First-principles data

reaction Ta(N(CH3)2)5(NH2)* → Ta(N(CH3)2)5* + NH2* on N-terminated ε-TaN(10-11) / rev-vdW-DF2 / Ta-N distance in the transition state (breaking bond): 3.41 Å / magnitude of the transition state's imaginary frequency (rigid slab): 75 cm-1 / net Bader charge on the adsorbate in the transition state: -0.74 e / zero-point correction to the forward barrier: -0.02 eV
interstitial F in a stack of monoclinic HfO2(001) between Ti3AlC(001) electrodes, 7.6 Å from the electrode's outer plane at interface 1, in the monoclinic HfO2, 7.5×10¹³ per cm² / LAK (remark: one site in one model; the defect moves or rebonds away from this site; far spins add noise; only one void was searched; not checked against measurements) / formation energy at the electrode's Fermi level (against F2 molecules): -4.31 eV